Task: estimate the DFT-PBEsol result for a neutral Ge vacancy (V_{Ge}) in cubic Ir7Dy4Ge6 (Im-3m, no. 229) (relative to the pure elements, supercell of 34 atoms).
Answer: formation energy 3.18 eV

Task: estimate the vdW-DF result for a neutral Cu interstitial (Cu_{i}) in orthorhombic GaBAs2 (Fmm2, no. 42) (relative to the pure elements, supercell of 32 atoms) (remark: doubtful: it includes the strain energy of another functional's geometry).
Answer: formation energy 3.31 eV

Q: What does MS0 give for a neutral Te vacancy (next to 3 Cd and 1 Mg) in Mg3Cd3S4Te2 (Cm) (36-atom cell, from the pure elements) (remark: doubtful: it includes the strain energy of another functional's geometry)?
A: The formation energy is 1.74 eV.

Q: What does DFT-HSE06 give for a neutral Si-on-C antisite (next to 2 C) in SiC (Amm2) (48-atom cell, C-rich)?
A: The formation energy is -0.57 eV.

Task: estimate the SOGGA11 result for neutral antisite Ta on the Fe sublattice (Ta_{Fe}) in tetragonal FeMo4Ta5 (P4/mmm, no. 123) (relative to the pure elements, supercell of 40 atoms) (remark: doubtful: it includes the strain energy of another functional's geometry).
Answer: formation energy 0.66 eV

Q: What does DFT-r2SCAN give for a neutral P vacancy (V_{P}) (site 4 of 4) in monoclinic ordered Ga1.25Al0.75NP (Pm, no. 6) (relative to the pure elements, supercell of 32 atoms)?
A: The formation energy is 1.96 eV.

Task: estimate the DFT (LDA) result for a neutral Bi vacancy in CaMg2PBi (P3m1) (45-atom cell, from the pure elements) (remark: doubtful: it includes the strain energy of another functional's geometry).
Answer: formation energy 2.45 eV

Task: estimate the PBEsol+D3(BJ) result for a neutral native Te interstitial (Te_{i}) in monoclinic ZnHg2Cd3Te6 (Pm, no. 6) (relative to the pure elements, supercell of 24 atoms) (remark: doubtful: it includes the strain energy of another functional's geometry).
Answer: formation energy 0.94 eV